{"compound": "HfO2 with the monoclinic P21/c structure and dual cation substitution by Ga (12.5%) and Nb (12.5%)", "system": "fully relaxed, single Hf24Ga4Nb4O64 SQS", "method": "r2SCAN+rVV10", "remark": "not checked against measurements", "shortest pseudocubic lattice parameter [Å]": 5.053, "median of the three pseudocubic lattice parameters [Å]": 5.089, "long-axis lattice parameter of the pseudocubic cell [Å]": 5.285}
{"compound": "the reaction SiBrCl* → SiCl* + Br* on Si-terminated TaSi2(10-12)", "method": "rev-vdW-DF2", "remark": "not checked against measurements", "reaction energy for separately adsorbed reactants and products [eV]": -0.84}
{"compound": "unsupported 6-cation-layer (001) slab cleaved from ferroelectric o-ZrO2 (Pca21)", "system": "polarization along c, 1 OH⁻ adsorbed on the positive surface and 1 H⁺ on the negative surface per 27 Å² cell", "method": "r2SCAN on r2SCAN+rVV10 geometries", "remark": "not checked against measurements; sensitive to the arrangement of H", "E_vac(P+ face) − E_vac(P− face) [eV]": -0.04}
{"compound": "W substituting for Ni at the Σ5 (310)[001] symmetric tilt grain boundary in NiAl with the CsCl structure", "system": "Ni-site substitution, d = 2.0 Å from the GB plane, GB area per solute 0.78 nm²", "method": "DFT-r2SCAN", "remark": "not checked against measurements", "solute binding energy relative to a substitutional site in bulk NiAl, negative if bound [eV]": -0.56}
{"compound": "Al8Mo3 as a non-crystalline solid", "system": "melt-quench model", "method": "DFT-PBEsol", "remark": "a learned potential made the glass", "density [g/cm³]": 4.79, "volume change from the C2/m crystal with as many atoms (uncertain by 0.5 points or more) [%]": 7.1}
{"compound": "SiI2(CH3)2(ads) on Cu(111)", "method": "r2SCAN+rVV10//rev-vdW-DF2", "remark": "the same calculation in rev-vdW-DF2 missed its lab check on binding energies", "Gibbs free energy change on adsorption (harmonic) at 200 °C and 10 Pa [eV]": 0.30, "Gibbs free energy change on adsorption (harmonic) at 300 °C and 10 Pa [eV]": 0.56, "Gibbs free energy change on adsorption (harmonic) at 400 °C and 10 Pa [eV]": 0.81}
{"compound": "the reaction SiHCl2* → SiCl2* + H* on Si/Ti-terminated Ti5Si3(0001)", "method": "optB88-vdW//rev-vdW-DF2", "remark": "not checked against measurements; the program warned about an electronic state", "reaction energy for separately adsorbed reactants and products [eV]": -0.98}
{"compound": "reaction [SiF(OH)3] + H2O ⇌ [SiF(OH)4]⁻ + H⁺ in aqueous solution", "method": "LC-ωPBE-D3(BJ)/SMD//B3LYP-D4 with no outer waters and a literature proton hydration energy", "remark": "the same calculation in ωB97M-V/SMD missed its lab check; the method's mean absolute error on like measurements is 4.1 log units", "acid dissociation constant (pKa) at 25 °C": 11.9}
{"compound": "glassy Ga2O3", "system": "O atom (bonded to 3 Ga; 2.66 Å from the defect) at an O vacancy holding one H (charge +1; as H on metal; the missing O was bonded to 3 Ga; nearest metals Ga at 1.8 Å, Ga at 2.0 Å, Ga at 2.9 Å, Ga at 3.0 Å and Ga at 3.4 Å)", "method": "DFT-r2SCAN", "remark": "such values missed their lab check; a learned potential made the glass", "nuclear quadrupole coupling constant C_Q of ¹⁷O [MHz]": 6.75, "η_Q": 0.43}
{"compound": "SiH2N(CH3)2 adsorbed on the silicon-terminated (021) face of the C49 polymorph of TiSi2 (a axis shortest, b axis longest)", "method": "rev-vdW-DF2", "net atoms-in-molecules (AIM) charge of the adsorbate [e]": -0.64, "adsorbate-induced work function change, one adsorbate per 1.36 nm² [eV]": -0.70, "highest harmonic vibrational frequency of the adsorbate [1/cm]": 3031}
{"compound": "W-terminated WC-type WC(0001) / bcc W(110) junction", "system": "ordered bottom → top, 14:15 lateral supercell, strained ≤1.4%, close-packed directions in parallel", "method": "DFT-r2SCAN", "remark": "an idealized interface", "net Bader charge per unit area of the lower WC [e/nm²]": 0.5, "net Bader charge per unit area of the upper W [e/nm²]": -0.5}
{"compound": "bare amorphous Al2O3", "system": "(dimethylamino)trimethylsilane adsorbed, 1.11 nm² cell, gas at 10 Pa", "method": "transition-state theory on ωB97M-V//r2SCAN+rVV10", "remark": "not checked against measurements; one patch of a glass that a learned potential made", "log10(equilibrium coverage) of the molecularly adsorbed species at 250 °C, as a fraction of sites and with reactions neglected": 0.0}
{"compound": "wurtzite GaN with Gd on 8.33% of the cation sites", "system": "(0001) film at +1% biaxial strain, one quasi-random Ga44Gd4N48 cell, lowest unconstrained path found for polarization reversal in 48 formula units", "method": "DFT (LDA)", "remark": "not checked against measurements", "ΔE_sw (switching barrier) [meV per formula unit]": 95.8}
{"compound": "hydrolytic cleavage of the Si–H bond in Si(SiH3)3-H (a cluster representing silicon) in liquid water", "system": "3 additional explicit water molecules, pure water, associative mechanism", "method": "ωB97M-V/C-PCM//B3LYP-D4", "remark": "this method missed its lab check", "free energy of the pre-reaction complex with respect to the isolated reactants at 25 °C [kJ/mol]": 28.5, "G_rel of the intermediate (adduct, 25 °C, separated reactants as reference) [kJ/mol]": 133.8, "Gibbs free energy of TS2 (Si–H cleavage and 2 H transfers) relative to the separated reactants at 25 °C [kJ/mol]": 155.5, "G_rel of the product complex (25 °C, reference: infinitely separated reactants) [kJ/mol]": -18.9}
{"compound": "Lu adatom on Al/Lu-terminated C15 Al2Lu(110)", "system": "non-reconstructed surface, lowest-γ termination", "method": "r2SCAN + transition-state theory with r2SCAN vibrations", "remark": "this method missed its lab check on pure metals' adatoms; its lowest form is Lu on Al's site plus Al adatom; a lower path may exist; uses lower magnetic states in which it wasn't relaxed; a lower electronic state may exist; this ideal face wouldn't be stable in equilibrium", "lg D_defect (D in cm²/s, 300 °C, ⊥ [-110])": -21.0, "base-10 logarithm of the surface mass-transport coefficient δD in cm³ s⁻¹ across [-110] at 100 °C, stoichiometric material": -45.0, "base-10 logarithm of the surface mass-transport coefficient δD in cm³ s⁻¹ across [-110] at 300 °C, stoichiometric material": -32.4, "base-10 logarithm of the surface mass-transport coefficient δD in cm³ s⁻¹ across [-110] at 400 °C, stoichiometric material": -28.8}
{"compound": "unsupported 8-cation-layer (101) slab cleaved from ferroelectric o-HfO2 (Pca21)", "system": "polar axis [001], F-substituted surfaces, 3 O per 36 Å² on each face exchanged for 2 F apiece", "method": "r2SCAN+rVV10", "remark": "not checked against measurements; it may have no barrier to the lower form; only metastable; the k-mesh can miss a band edge", "ionisation energy E_I on the P+ side [eV]": 8.64, "ionisation potential at the negatively polarised face [eV]": 10.22, "χ (P⁺ surface) [eV]": 4.48, "EA of the negatively polarized surface [eV]": 6.06, "theoretical bandgap energy (counting any surface states) [eV]": 4.16}
{"compound": "H_i in a-In-Ga-Zn-O (In:Ga:Zn = 2:3:1)", "system": "q = +1, O–H configuration, O bonds to Ga/In/Zn of 1.91/2.25/2.45 Å, second-shortest H–O distance 1.8 Å", "method": "DFT-r2SCAN", "remark": "a learned potential made the glass; this method's wavenumbers just missed their lab check", "harmonic O-H stretching frequency [1/cm]": 3368, "O-H bond length [Å]": 0.982, "Bader charge of H [e]": 0.61}
{"compound": "gas-phase reaction SiMe3(NMe2) + NH3 → SiMe3(NH2) + HNMe2", "method": "PBE0-D3(BJ)", "remark": "not checked against measurements; the barrier from the reactants' complex may be much higher", "apparent enthalpy barrier of the single step at 298 K, relative to infinitely separated reactants [kJ/mol]": 122.9, "entropy change from separated reactants to the transition state of one step (298 K, 1 bar) [J/(mol K)]": -169}
{"compound": "Ir(211) surface with a cyclopentadienyl adlayer", "system": "simulation cell of 1.82 nm² in the surface plane", "method": "RPBE//rev-vdW-DF2", "remark": "not checked against measurements; a forced packing, past saturation", "ΔE_f per adsorbate at 4.4 nm^-2 vs. CH4(g) and H2(g), mean [eV]": 6.79, "ΔE_f per adsorbate at 4.9 nm^-2 vs. CH4(g) and H2(g), mean [eV]": 7.08}
{"compound": "reaction SiH3OC(CH3)(CHC(CH3)(O))* → acac* + SiH3* on Sc/Si-terminated ScSi(010) (axes c < a < b)", "system": "acac: acetylacetonate", "method": "RPBE//rev-vdW-DF2", "remark": "not checked against measurements; the program warned about an electronic state; a lower, chelated state may have been missed", "reaction energy for separately adsorbed reactants and products [eV]": -0.85}
{"compound": "SiH3CH3(ads) on Mo(110)", "method": "detailed balance with unit sticking on optB88-vdW//rev-vdW-DF2", "remark": "the same calculation in rev-vdW-DF2 missed its lab check on binding energies; some starts fell apart, so it may be short-lived", "log10 of the desorption rate constant in s⁻¹ at 200 °C": -3.4, "log10 of the desorption rate constant in s⁻¹ at 300 °C": 0.1, "log10 of the desorption rate constant in s⁻¹ at 400 °C": 2.5}
{"compound": "free-standing pristine monolayer InSe", "system": "in a periodic sheet of 64 atoms", "method": "r2SCAN+rVV10", "net spin magnetic moment μ_s [Bohr magnetons]": 0.00, "radius of the widest straight channel through the sheet (to the nuclei) [Å]": 2.31}
{"compound": "clean Si(001)-(2×1) surface, ε_xx = ε_yy = +3.0%", "system": "reaction Sb (second layer) + Si (top layer) → Sb (top layer) + Si (second layer) (direct exchange between the top two layers; the two bonded atoms swap places directly, with no adatom or vacancy to help), 2.51 nm² slab cell", "method": "HSE06-D3(BJ)//r2SCAN+rVV10", "remark": "not checked against measurements; a bare dimer is flat rather than buckled in some state; its electronic state is in doubt; on this stretched face a flat dimer may be lower", "reaction energy [eV]": -0.90}
{"compound": "TiI2 adsorbed on the N/Ti-terminated TiN(100) surface", "method": "r2SCAN+rVV10//rev-vdW-DF2", "remark": "the same calculation in rev-vdW-DF2 missed its lab check", "ΔE_f (vs. Ti(s), HI(g), H2(g)) [eV]": -4.09}